Relaxed structures from a DFT study of an As dangling bond (backed by one Al, one Ga and one In) near the interface of Al2O3 on As-terminated In0.5Ga0.5As(001)

They can include metastable forms and reference structures, such as a clean host or a free molecule. Learned potentials proposed many of the starting structures, and made any amorphous part.

A reaction's end (Al58As56Ga24H6In24NO81, net moment 1 μB), relaxed in HSE06:
250
Lattice="11.849 0 0 0 11.7451 0 -0.5169 -0.4714 31.2563" pbc="T T T"
As 0.89 0.671 0.212
As 8.005 2.033 0.192
As 4.19 4.732 0.24
As 8.13 7.75 0.246
As 10.673 4.842 0.435
H 5.292 5.762 0.429
As 0.684 6.503 0.547
As 3.443 9.3 0.634
As 9.623 9.684 0.619
In -0.026 2.73 1.539
In 5.795 8.73 1.523
In 5.764 2.916 1.64
Ga 2.656 11.447 1.574
Ga 8.55 -0.006 1.71
Ga 2.656 5.718 1.914
Ga 9.015 5.935 1.862
In 11.704 8.62 1.887
As 4.138 1.289 2.968
As 10.111 1.369 3.089
As 7.408 4.392 3.086
As 4.224 7.196 3.174
As 7.275 10.164 3.173
As 1.44 4.093 3.271
As 1.419 10.126 3.295
As 10.155 7.285 3.503
Ga 2.883 2.704 4.639
Ga 8.721 2.817 4.551
In 11.616 11.614 4.646
In 5.683 11.657 4.601
In 11.746 5.63 4.737
In 5.749 5.706 4.661
Ga 2.839 8.634 4.659
Ga 8.67 8.749 4.745
As 7.345 1.35 6.048
As 1.458 1.278 6.097
As 4.209 4.186 6.125
As 10.061 4.216 6.128
As 1.481 7.167 6.133
As 7.317 7.211 6.134
As 4.169 10.147 6.116
As 10.076 10.168 6.173
Ga 8.704 -0.096 7.558
In 5.798 2.765 7.614
In 11.716 2.764 7.554
Ga 2.833 5.683 7.556
Ga 8.712 5.739 7.568
In 11.705 8.644 7.578
In 5.758 8.692 7.606
Ga 2.8 11.576 7.594
As 10.108 1.313 9.02
As 1.45 4.247 9.021
As 4.18 7.159 9.018
As 10.092 7.187 9.048
As 7.374 10.172 9.041
As 4.183 1.294 9.067
As 7.366 4.278 9.065
As 1.446 10.109 9.064
In -0.154 -0.147 10.503
Ga 2.811 2.79 10.493
Ga 8.767 2.792 10.467
In 5.746 5.733 10.535
In 11.674 5.677 10.49
Ga 2.822 8.6 10.487
Ga 8.742 8.704 10.5
In 5.807 -0.136 10.551
As 1.422 7.135 11.937
As 4.241 10.042 11.925
As 1.402 1.377 11.958
As 7.415 1.387 11.981
As 4.175 4.224 12.004
As 10.133 4.171 11.984
As 7.352 7.234 11.953
As 10.123 10.153 12
Ga 2.846 -0.163 13.218
Ga 8.708 5.683 13.298
Ga 8.809 -0.034 13.45
Ga 2.723 5.644 13.427
In -0.122 8.629 13.412
In 5.85 2.842 13.499
In 5.824 8.672 13.54
In -0.163 2.757 13.594
As 4.208 1.224 14.706
As 1.502 10.206 14.709
As 4.088 7.12 14.827
As 10.083 7.058 14.756
As 7.49 10.265 14.893
As 7.411 4.406 14.968
As 1.428 4.22 15.089
As 10.119 1.315 15.173
Ga 8.909 8.662 16.17
Ga 2.973 8.87 16.165
Ga 2.825 2.476 16.314
In 5.703 -0.136 16.351
In 5.656 5.782 16.419
Ga 8.675 2.931 16.533
In 11.574 5.741 16.457
In 0.001 11.457 16.478
As 0.92 7.908 17.391
As 6.664 7.976 17.511
As 4.537 3.677 17.613
As 2.168 0.527 17.682
As 6.813 1.926 17.761
As 10.816 9.326 17.767
As 4.745 9.608 17.779
H 8.041 10.043 18.028
As 9.975 4.583 18.245
H 9.333 11.051 18.167
H 7.817 -0.099 18.261
N 8.408 10.848 18.538
H 1.229 7.652 18.849
Al 3.015 3.975 19.417
O 1.422 4.726 19.746
O -0.009 2.087 19.826
O 6.835 5.881 19.831
Al 1.533 1.1 19.926
Al -0.161 3.876 19.867
Al 8.592 5.711 20.022
Al 6.863 7.821 19.967
Al 7.354 1.819 20.178
O 6.815 9.565 20.293
O 4.474 0.319 20.414
O 2.755 2.452 20.384
O 9.041 2.391 20.451
O 8.703 7.475 20.483
Al 8.3 10.591 20.468
Al 10.471 1.319 20.611
O 3.795 5.149 20.571
O 9.877 -0.287 20.727
Al 5.617 10.828 20.706
O 7.135 0.178 20.84
O 5.956 2.76 20.813
Al 4.369 1.912 20.908
Al 5.44 5.711 20.89
O 0.987 -0.022 21.142
Al 2.119 5.843 21.075
O 5.401 7.47 21.107
O 2.611 7.535 21.409
O 11.155 3.91 21.601
O 8.678 4.918 21.621
O 0.38 6.42 21.6
Al 9.722 8.255 21.809
O 11.451 8.908 21.829
Al 4.125 8.312 22.023
O 8.876 9.774 22.019
Al 9.324 3.296 22.1
O 4.698 10.026 22.058
Al 0.584 10.459 22.23
Al 1.039 7.918 22.343
O 10.389 1.401 22.399
O 6.172 5.096 22.414
Al 6.116 3.3 22.534
O 1.931 4.777 22.547
O 4.233 2.677 22.568
Al 9.728 11.298 22.609
O 7.765 2.536 22.691
Al 0.118 5.073 22.673
Al 7.831 5.858 22.926
O 1.866 9.492 22.949
Al 2.667 3.323 23.091
O 9.24 7.067 23.067
O 11.276 11.001 23.521
Al 11.317 2.238 23.595
O 1.21 2.464 23.578
Al 4.784 10.988 23.599
O 5.869 0.784 23.694
O 4.044 7.735 23.726
O 10.053 3.415 23.809
O 8.515 -0.084 23.877
Al 7.507 1.364 23.983
O 1.227 7.417 24.056
O 3.532 0.53 24.173
O 6.985 7.07 24.215
O 5.996 3.187 24.341
O 8.159 4.928 24.443
O -0.333 5.299 24.379
O 6.15 10.05 24.362
Al 4.626 1.931 24.511
Al 2.538 8.657 24.511
Al 8.718 7.509 24.728
O 3.224 3.323 24.801
Al 5.323 7.208 24.809
O 3.754 9.983 24.827
Al 7.821 10.317 24.897
O 9.037 9.143 24.955
Al 9.873 4.717 25.111
Al -0.304 -0.295 25.217
O -0.306 1.517 25.208
Al 6.574 4.631 25.153
Al 0.825 6.258 25.315
Al 1.442 2.349 25.428
O 5.048 5.521 25.355
Al 2.971 -0.33 25.673
O 7.964 1.668 25.718
O 1.219 10.745 25.762
Al 3.569 4.651 25.949
O 9.624 6.544 25.93
O 2.425 5.92 25.981
Al 5.366 9.881 25.986
O 4.968 1.904 26.308
O 5.309 8.121 26.336
O 2.196 8.475 26.278
O 10.221 -0.075 26.398
O 2.433 1.236 26.373
O 0.96 3.629 26.427
Al 9.671 1.71 26.463
O 9.821 3.565 26.486
O 7.11 10.298 26.555
Al 6.616 2.28 26.722
O 6.77 4.056 26.778
O 0.281 6.759 26.922
O 4.371 11.056 26.891
Al 10.499 7.49 27.259
O 11.111 9.18 27.251
Al 1.073 9.548 27.272
O 3.534 3.826 27.538
Al 2.11 7.026 27.481
Al 3.529 1.994 27.594
Al 10.62 10.783 27.897
Al 1.077 3.595 28.137
Al 5.172 7.596 28.055
O 8.486 8.338 28.183
Al 7.741 9.934 28.165
O 9.442 1.859 28.269
Al 9.673 3.661 28.297
O 3.79 6.505 28.256
O 0.469 11.1 28.292
O 6.953 1.941 28.382
Al 6.732 4.809 28.371
O 6.554 6.551 28.442
O 1.757 8.466 28.623
Al 4.772 11.149 28.648
O 1.886 2.082 28.707
O 9.081 11.011 28.707
O 11.317 4.033 28.797
O 8.436 4.867 28.79
O 1.653 5.231 28.803
O 4.683 9.121 28.817
O 4.503 1.271 28.925
O 10.329 6.683 28.855
Al 3.571 4.88 29.035
O 6.585 11.064 28.981
Al 8.053 0.72 29.127
Al 8.435 6.799 29.096
O 2.981 11.017 29.21
Al 1.541 0.394 29.344
O 5.458 4.026 29.272
Al -0.122 5.671 29.425
Al 3.03 9.261 29.58
Al 5.744 2.284 29.666
H 9.536 9.416 30.45

A reaction's end (Al58As56Ga24H6In24NO81, net moment 1 μB), relaxed in HSE06:
250
Lattice="11.849 0 0 0 11.7451 0 -0.5169 -0.4714 31.2563" pbc="T T T"
As 0.885 0.68 0.19
As 7.999 2.033 0.19
As 4.183 4.733 0.228
As 8.119 7.752 0.229
As 10.66 4.843 0.416
H 5.283 5.762 0.426
As 0.671 6.504 0.526
As 3.428 9.306 0.623
As 9.606 9.687 0.611
In 11.808 2.733 1.522
In 5.778 8.732 1.512
In 5.747 2.919 1.633
Ga 2.64 11.453 1.563
Ga 8.534 -0.004 1.706
Ga 9 5.94 1.843
Ga 2.639 5.72 1.897
In 11.688 8.621 1.87
As 4.115 1.297 2.959
As 10.093 1.378 3.077
As 7.388 4.401 3.074
As 4.199 7.201 3.162
As 7.249 10.172 3.162
As 1.416 4.101 3.258
As 1.395 10.134 3.282
As 10.134 7.292 3.489
Ga 8.698 2.827 4.538
Ga 2.855 2.715 4.629
In 5.722 5.711 4.648
Ga 2.812 8.641 4.647
In 11.59 11.622 4.635
In 5.656 11.662 4.591
In 11.721 5.638 4.726
Ga 8.643 8.757 4.729
As 7.316 1.364 6.033
As 1.424 1.294 6.086
As 4.174 4.202 6.115
As 10.03 4.231 6.118
As 1.448 7.18 6.123
As 7.281 7.226 6.12
As 4.134 10.159 6.106
As 10.036 10.185 6.159
In 11.681 2.78 7.547
Ga 8.666 -0.081 7.551
In 5.763 2.775 7.597
Ga 2.796 5.698 7.551
Ga 8.675 5.756 7.553
In 5.719 8.703 7.598
In 11.665 8.663 7.557
Ga 2.763 11.591 7.582
As 10.069 1.331 9.013
As 1.409 4.266 9.019
As 7.322 4.296 9.044
As 4.134 7.178 9.017
As 10.046 7.216 9.029
As 1.396 10.131 9.047
As 7.321 10.196 9.035
As 4.143 1.315 9.053
Ga 8.718 2.815 10.447
In 11.662 -0.119 10.501
Ga 2.777 2.809 10.488
In 5.702 5.742 10.524
In 11.627 5.712 10.47
Ga 2.758 8.62 10.475
Ga 8.694 8.73 10.485
In 5.742 -0.122 10.552
As 1.363 7.164 11.937
As 7.305 7.256 11.932
As 4.145 10.074 11.923
As 1.376 1.396 11.961
As 7.358 1.414 11.958
As 4.128 4.247 12.008
As 10.078 4.208 11.955
As 10.078 10.181 11.987
Ga 2.772 -0.15 13.28
Ga 8.663 5.714 13.283
Ga 8.763 0.003 13.417
Ga 2.668 5.674 13.429
In -0.181 8.661 13.417
In -0.181 2.828 13.544
In 5.796 2.847 13.499
In 5.722 8.667 13.486
As 4.163 1.246 14.748
As 10.033 7.076 14.764
As 4.014 7.154 14.837
As 1.405 10.22 14.785
As 7.372 10.288 14.795
As 7.303 4.492 14.946
As 10.07 1.425 15.089
As 1.377 4.264 15.092
Ga 8.622 8.596 16.047
Ga 2.902 8.866 16.241
Ga 2.788 2.539 16.343
In 5.679 -0.158 16.35
Ga 8.703 3.114 16.421
In -0.106 -0.137 16.486
In 5.473 5.737 16.464
In -0.249 5.854 16.498
As 6.56 7.929 17.509
As 0.885 8 17.499
H 8.563 0.813 17.643
As 10.386 9.522 17.604
As 2.112 0.538 17.663
As 7.255 1.615 17.734
As 4.558 3.581 17.663
As 4.717 9.617 17.805
As 10.004 4.612 18.231
H 8.004 9.798 18.216
H 8.743 11.225 18.263
N 8.797 10.279 18.639
H 1.168 7.685 18.951
Al 3.025 3.966 19.399
O 1.436 4.714 19.736
O 0.018 2.081 19.831
O 6.861 5.866 19.83
Al 1.553 1.097 19.929
Al -0.146 3.863 19.863
Al 8.618 5.691 20.021
Al 6.877 7.787 19.971
Al 7.441 1.765 20.203
O 6.833 9.513 20.318
O 4.537 0.312 20.374
O 2.774 2.438 20.388
O 9.111 2.367 20.458
O 8.739 7.455 20.479
Al 8.371 10.485 20.484
Al 10.529 1.279 20.634
O 3.812 5.132 20.562
Al 5.657 10.801 20.677
O 7.21 0.109 20.785
Al 4.419 1.911 20.842
O 6.031 2.72 20.772
O 9.917 11.428 20.77
Al 5.458 5.684 20.883
O 0.988 -0.03 21.137
Al 2.142 5.833 21.061
O 5.417 7.439 21.106
O 2.634 7.525 21.397
O 11.183 3.902 21.601
O 8.704 4.89 21.614
O 0.404 6.407 21.594
Al 9.758 8.215 21.823
O 11.478 8.888 21.813
Al 4.147 8.3 22.011
O 4.715 10.018 22.036
Al 9.367 3.272 22.098
O 8.912 9.728 22.057
Al 0.599 10.444 22.226
Al 1.067 7.905 22.333
O 10.427 1.384 22.417
O 6.201 5.062 22.398
O 4.287 2.667 22.521
Al 6.152 3.264 22.506
O 1.967 4.769 22.535
Al 9.753 11.273 22.627
O 7.801 2.496 22.671
Al 0.155 5.06 22.669
Al 7.855 5.827 22.919
O 1.887 9.481 22.94
Al 2.712 3.304 23.047
O 9.27 7.029 23.071
O 11.301 10.971 23.531
Al 11.357 2.233 23.596
O 1.248 2.462 23.551
Al 4.808 10.971 23.579
O 5.898 0.76 23.682
O 4.065 7.726 23.715
O 10.08 3.398 23.812
O 8.535 -0.103 23.884
Al 7.531 1.35 23.985
O 1.25 7.405 24.047
O 3.558 0.519 24.155
O 7.005 7.045 24.2
O 6.038 3.157 24.321
O 6.168 10.023 24.345
O 8.183 4.904 24.439
O -0.304 5.284 24.373
Al 4.659 1.913 24.496
Al 2.561 8.645 24.501
Al 8.733 7.481 24.725
O 3.265 3.306 24.767
Al 5.343 7.191 24.795
O 3.775 9.973 24.814
Al 7.836 10.291 24.888
O 9.048 9.114 24.966
Al 6.594 4.609 25.137
Al 9.9 4.701 25.107
Al -0.267 -0.297 25.217
O -0.242 1.505 25.196
O 5.069 5.501 25.332
Al 0.854 6.243 25.306
Al 1.486 2.344 25.401
Al 2.998 -0.338 25.659
O 7.984 1.656 25.721
O 1.251 10.734 25.76
Al 3.589 4.634 25.926
O 9.646 6.523 25.925
O 2.456 5.912 25.967
Al 5.382 9.867 25.971
O 4.992 1.891 26.295
O 5.329 8.106 26.323
O 2.219 8.462 26.268
O 10.254 -0.068 26.394
O 2.464 1.229 26.356
O 1.005 3.628 26.401
Al 9.68 1.701 26.476
O 9.847 3.549 26.486
O 7.121 10.293 26.543
Al 6.635 2.269 26.718
O 6.785 4.044 26.767
O 0.305 6.745 26.912
O 4.391 11.044 26.879
Al 10.525 7.479 27.241
O 11.131 9.171 27.236
Al 1.096 9.538 27.261
O 3.559 3.817 27.519
Al 2.137 7.013 27.472
Al 3.55 1.986 27.58
Al 10.638 10.774 27.888
Al 5.193 7.59 28.044
Al 1.102 3.593 28.114
O 3.814 6.499 28.248
O 8.491 8.338 28.18
Al 7.753 9.933 28.154
O 9.456 1.856 28.279
Al 9.693 3.657 28.3
O 0.488 11.088 28.284
O 6.969 1.94 28.381
Al 6.748 4.8 28.359
O 6.572 6.542 28.426
O 1.776 8.455 28.612
Al 4.788 11.143 28.636
O 1.904 2.077 28.688
O 9.096 11.009 28.692
O 11.343 4.031 28.78
O 8.452 4.862 28.778
O 1.676 5.231 28.782
O 10.344 6.679 28.837
O 4.7 9.114 28.808
O 4.519 1.265 28.912
Al 3.598 4.871 29.019
O 6.601 11.062 28.973
Al 8.066 0.715 29.127
Al 8.447 6.795 29.08
O 2.998 11.012 29.198
Al 1.556 0.39 29.33
O 5.47 4.024 29.264
Al -0.098 5.674 29.398
Al 3.045 9.256 29.569
Al 5.756 2.279 29.66
H 9.512 9.429 30.441
